Computed values

Formula  Case  Method  Remark  Result
the gas-phase reaction HN(CH3)2 → CH3NHCH2 + H  -  ωB97M-V//PBE0-D3(BJ)  not checked against measurements  ΔH_298K of reaction 381.6 kJ mol⁻¹
the gas-phase reaction Pt(CH2CHCH2)2 → Pt(CH2CHCH2) + CH2CHCH2  -  RPBE//PBE0-D3(BJ)  not checked against measurements  ΔH_298K of reaction 322.9 kJ mol⁻¹
the gas-phase abstraction Cu(iPr-amd) + OH → Cu(CH3CH(CH3)NC(CH3)NC(CH3)CH3) + H2O  iPr-amd: N,N'-diisopropylacetamidinate  r2SCAN-D4//ωB97X-D3(BJ)  the same calculation in ωB97M-V missed its lab check on transition metals' reaction enthalpies  298 K reaction enthalpy -186.8 kJ mol⁻¹
the gas-phase reaction HfEt4 + H2O → HfEt3(OH) + C2H6  -  PBE0-D3(BJ)  not checked against measurements  ΔH_298K for the reaction -189.6 kJ mol⁻¹; reaction entropy at 298 K and 1 bar 9 J/(mol K)
gas-phase reaction AsH2(NHMe) → AsH3 + HN=CH2  -  PBE0-D3(BJ)  not checked against measurements  ΔH_298K for the reaction 85.1 kJ mol⁻¹; reaction entropy at 298 K and 1 bar 146 J/(mol K)
gas-phase formation of Cu(SiHCl₂) and HCl from CuCl and SiH₂Cl₂ by silylation  -  CCSD(T)//ωB97X-D3(BJ)  not checked against measurements  298 K reaction enthalpy 60.9 kJ mol⁻¹
gas-phase reaction Ru(PhEt)(chd) → Ru(PhEt) + chd  PhEt: ethylbenzene, chd: 1,3-cyclohexadiene  RPBE//PBE0-D3(BJ)  not checked against measurements  ΔH_298K of reaction 287.4 kJ mol⁻¹
gas-phase proton-transfer reaction SiCl₄ + H₂O₂ → SiCl₃OOH + HCl  -  PBE0-D3(BJ)//ωB97X-D3(BJ)  -  298 K reaction enthalpy 1.1 kJ mol⁻¹
gas-phase reaction CH2CHCHCO → CH2CHCH + CO  -  ωB97M(2)//PBE0-D3(BJ)  not checked against measurements; a species has a lower, rearranged form  ΔH_298K of reaction 275.0 kJ mol⁻¹
gas-phase reaction Rh(allyl)(C2H4)2 + H2 → RhH(C2H4)2 + propene  -  PBE0-D3(BJ)  not checked against measurements  ΔH_298K for the reaction 63.8 kJ mol⁻¹; reaction entropy at 298 K and 1 bar 74 J/(mol K)
the gas-phase protolysis Pt(MeCp)(CH3)3 + H2O2 → Pt(MeCp)(CH3)2(OOH) + CH4  -  ωB97M-V//ωB97X-D3(BJ)  this method missed its lab check on transition metals' reaction enthalpies  298 K reaction enthalpy -4.0 kJ mol⁻¹; ΔG_rxn (100 °C, 1 bar) 9.3 kJ mol⁻¹; ΔG_rxn (200 °C, 1 bar) 12.6 kJ mol⁻¹; ΔG_rxn (300 °C, 1 bar) 15.7 kJ mol⁻¹; ΔG_rxn (400 °C, 1 bar) 18.9 kJ mol⁻¹
gas-phase reaction Co(acac)2 → Co(CH3C(O)CHCO)(acac) + CH3  acac: acetylacetonate  r2SCAN-D4//PBE0-D3(BJ)  not checked against measurements; a ground state's spin is unsure  ΔH_298K of reaction 295.9 kJ mol⁻¹
the gas-phase ligand exchange MoO2Br2 + Al(CH3)2Cl → MoO2BrCl + Al(CH3)2Br  -  CCSD(T)//ωB97X-D3(BJ)  not checked against measurements  298 K reaction enthalpy 7.9 kJ mol⁻¹
gas-phase reaction ScH3 + NH3 → ScH2(NH2) + H2  -  ωB97M-V//PBE0-D3(BJ) in PySCF  not checked against measurements  ΔH_298K for the reaction -115.8 kJ mol⁻¹
gas-phase ligand-exchange pathway from SiCl(CH₃)₃ + SiH₃N(CH₃)₂ to Si(CH₃)₃(N(CH₃)₂) + SiH₃Cl  -  PW6B95-D3(BJ)//ωB97X-D3(BJ)  not checked against measurements  298 K reaction enthalpy 16.8 kJ mol⁻¹
the gas-phase reaction Al(N(CH3)2)(C2H5)2 → Al(N(CH3)2)(C2H5) + C2H5  -  ωB97M(2)//PBE0-D3(BJ)  not checked against measurements  ΔH_298K of reaction 326.5 kJ mol⁻¹
gas-phase reaction HCOOH → H2O + CO  -  PBE0-D3(BJ)  not checked against measurements  ΔH_298K of reaction 65.6 kJ mol⁻¹; reaction entropy at 298 K and 1 bar 138 J/(mol K)
the gas-phase abstraction Ga(CH3)3 + OH → Ga(CH2)(CH3)2 + H2O  -  PW6B95-D3(BJ)//ωB97X-D3(BJ)  -  298 K reaction enthalpy -72.7 kJ mol⁻¹
gas-phase abstraction Ru(EtCp)2 + CH3 → Ru(cyclo[C(CH2CH2)CHCHCHCH])(EtCp) + CH4  -  PBE0-D3(BJ)//ωB97X-D3(BJ)  the same calculation in ωB97M-V missed its lab check on transition metals' reaction enthalpies  298 K reaction enthalpy -19.1 kJ mol⁻¹
gas-phase reaction cyclo[CH(CH2CH3)CH2CH2CH2CH2CH2] → cyclo[CH2CH2CH2CH2CH2CH] + C2H5  -  r2SCAN+rVV10//PBE0-D3(BJ)  -  ΔH_298K of reaction 323.7 kJ mol⁻¹
the gas-phase reaction WCp2H2 + NH3 → WCpH2(NH2) + CpH  -  CCSD(T)//PBE0-D3(BJ)  not checked against measurements  ΔH_298K for the reaction 205.0 kJ mol⁻¹
the gas-phase reaction Ru(C2H5)Cp(CO)2 + cyclo[OSiH2OSiH2] → Ru(OSiH2OSiH2CH2CH3)Cp(CO)2  second reactant: a molecular model of a siloxane ring of two Si; surface modeled: silica  PBE0-D3(BJ)//ωB97X-D3(BJ)  not checked against measurements  298 K reaction enthalpy -31.7 kJ mol⁻¹
gas-phase reaction P(iPr)3 → PH(iPr)2 + propene  -  ωB97M(2)//PBE0-D3(BJ)  not checked against measurements  ΔH_298K for the reaction 90.8 kJ mol⁻¹
vapor-phase conversion of In(CH₃)₃ and SiH₂I₂ into In(CH₃)₂I and SiH₂ICH₃ by exchange of ligands  -  r2SCAN-D4//ωB97X-D3(BJ)  not checked against measurements  298 K reaction enthalpy -117.6 kJ mol⁻¹
gas-phase reaction AsH2(OtBu) → AsH + tBuOH  -  r2SCAN-D4//PBE0-D3(BJ)  not checked against measurements  ΔH_298K for the reaction 124.6 kJ mol⁻¹
the gas-phase reaction Ru(Me-amd)2(CO)2 → Ru(Me-amd)2(CO) + CO  Me-amd: N,N'-dimethylacetamidinate  PBE0-D3(BJ)  the same calculation in ωB97M-V missed its lab check  ΔH_298K of reaction 186.7 kJ mol⁻¹; reaction entropy at 298 K and 1 bar 176 J/(mol K)
gas-phase reaction NbCl3 → NbCl2 + Cl  -  ωB97M-V//PBE0-D3(BJ)  not checked against measurements  ΔH_298K of reaction 420.3 kJ mol⁻¹
the gas-phase abstraction VOCl3 + H → VOCl2 + HCl  -  CCSD(T)//ωB97X-D3(BJ)  the same calculation in ωB97M-V missed its lab check on transition metals' reaction enthalpies  298 K reaction enthalpy -115.3 kJ mol⁻¹
gas-phase reaction Ru(acac)2(cod) + H2 → RuH(acac)(cod) + Hacac  acac: acetylacetonato, cod: 1,5-cyclooctadiene  r2SCAN-D4//PBE0-D3(BJ)  not checked against measurements  ΔH_298K for the reaction 77.0 kJ mol⁻¹
gas-phase reaction In(acac)3 + NH3 → In(NH2)(acac)2 + Hacac  acac: acetylacetonato  ωB97M-V//PBE0-D3(BJ)  not checked against measurements  ΔH_298K for the reaction 105.5 kJ mol⁻¹; ΔG_rxn at 298 K and 1 bar 86 kJ mol⁻¹; ΔG_rxn at 500 K and 1 bar 71 kJ mol⁻¹; ΔG_rxn at 700 K and 1 bar 56 kJ mol⁻¹
the gas-phase reaction SnMe4 + HF → SnMe3F + CH4  -  CCSD(T)//PBE0-D3(BJ)  not checked against measurements  ΔH_298K for the reaction -93.6 kJ mol⁻¹
gas-phase oxidative addition of NH₃ to NiCl₂ to form NiH(NH₂)Cl₂  -  PW6B95-D3(BJ)//ωB97X-D3(BJ) (ωB97X-V for some structures)  the same calculation in ωB97M-V missed its lab check on transition metals' reaction enthalpies; spin-contaminated; a species has a lower, rearranged form  298 K reaction enthalpy 206.3 kJ mol⁻¹